First-principles data

r²SCAN+rVV10 run on BaH3BO4 [P63, No. 173] finished: net moment = 0.00 μB per atom
HSE06 run on lithium aluminum antimonide Li6AlSb3 [Imm2, No. 44] finished: computed band gap = 1.04 eV